Task: estimate the r2SCAN result for Al3B5N5As3 (space group P3m1) (remark: doubtful: the result may have an error that comes from the set-up or the analysis).
Answer: N-site bond distance averaged over the first neighbor shell 1.770 Å

Task: estimate the r2SCAN result for Nb3Co4Ge4 (space group Immm, no. 71).
Answer: K_0 208 GPa

Task: estimate the CHGNet 0.3.0 (machine-learned potential) result for Sr3NiN2O (space group P4/mmm, no. 123) (+0.75% equibiaxial strain in (001)).
Answer: atomic volume 18.5 Å3/atom

Task: estimate the PET-OMat-S (machine-learned potential) result for TiTaNi5Pt (space group Pmm2, no. 25).
Answer: atomic volume 12.7 Å3/atom

Q: What does r²SCAN+D3(BJ) give for O (space group P42/mnm) (remark: doubtful)?
A: The c-axis length is 3.450 Å.

Q: What does PBEsol give for SrAuAs (space group P-6m2, no. 187) (+0.8% equibiaxial strain in (0001))?
A: The N(E) within ~0.2 eV of E_F is 0.124 states/eV per atom, the E_strain is 1.709 meV/atom and the mean in-plane stress (negative in compression) is 1.514 GPa.

Q: What does PET-OMAD-S (machine-learned potential) give for ordered AlP0.25As0.75 (space group Amm2, no. 38)?
A: The isotropic shear modulus μ (Hill approximation) is 37.20 GPa, the Young's modulus (Voigt–Reuss–Hill average) is 94.98 GPa, the Hill-averaged Poisson ratio is 0.277, the Vickers hardness (empirical model) is 5.617 GPa, the polycrystalline P-wave velocity is 5.960 km s⁻¹ and the isotropic aggregate V_S is 3.311 km s⁻¹.

Q: What does SOGGA give for C4H5N3O2 (space group P1) (-2% uniaxial strain along [010])?
A: The orientationally averaged effective hole mass (harmonic average) is 1.671 m_0.